Simulation summary

At the r2SCAN meta-GGA level, CoMo₃ (No. 71) (uniaxial strain ∥ [001]: +1%, transverse dimensions constant) shows a computed band gap of 0.0 eV.